First-principles data

Calculations on substitutional Mg on the Al site neighboring a missing Al atom (Mg(Al)–v(Al)) in AlN (charge 0, spin 1, about Cs symmetry, nucleus: Al with 4 N at 1.83 to 1.89 Å, 1.89 Å from the atom with the most spin, mean of 2 alike) with HSE06 (remark: the ground state is unsure; may be spin-contaminated) yield a quadrupole coupling constant C_Q(²⁷Al) of 4.75 MHz, an asymmetry of the EFG tensor of 0.80, an integrated spin magnetization in the atom's Voronoi volume of 0.000 electrons, a s-orbital spin population in the atom's PAW sphere of -0.003 electrons, an atomic p spin population ρ_p (PAW sphere) of -0.005 electrons and an integrated d spin density inside the atomic PAW sphere of 0.004 electrons.

Calculations on substitutional C on the Al site neighboring substitutional Zr on the Al site (C(Al)–Zr(Al)) in α-Al2O3 (#167) (charge -1, spin 1/2, about C1 symmetry, nucleus: Al with 6 O at 1.81 to 1.97 Å, 2.68 Å from the atom with the most spin) with DD-PBE0 on HSE06 geometries (remark: this charge is never the stable one) yield a quadrupole coupling constant C_Q(²⁷Al) of -2.92 MHz and an integrated spin magnetization in the atom's Voronoi volume of 0.013 electrons.